Crystal	Symmetry	Theory	DMC atomization energy per atom [eV atom⁻¹]
Be₂SeS	I4̄2d	diffusion Monte Carlo on cohesion (with LDA's fixed nodes)	4.18